Crystal; System; Theory; Result
α-cristobalite SiO₂(101) surface with 4.9 single silanol groups/nm²; "reaction O-Si(SiCl3)Cl2* + NH3 → O-SiCl2(NH2)* + SiHCl3 (co-reactant's ligand exchange; following O-H* + Si2Cl6 → O-Si(SiCl3)Cl2* + HCl; the grafted Si is bonded to one O of the surface; SiCl3 = trichlorosilyl), 1.63 nm² cell"; r2SCAN+rVV10; "zero-point correction to the barrier height measured from the adsorbed reactants -0.03 eV; ZPE(TS) − ZPE(separated reactants) 0.12 eV; ΔE_ZPE for reactant adsorption before reaction 0.15 eV; ΔE_ZPE of reaction, separated products minus separated reactants 0.00 eV"
Si(111):H with one H per top Si; "etch step (*Si)SiBr3 + Br(g) → *Si• + SiBr4(g) (Br• breaking the last Si-Si back bond; once the site has reacted with 2 HBr), 1.15 nm² cell"; r2SCAN+rVV10; zero-point energy correction to the activation barrier, relative to the adsorbed state -0.01 eV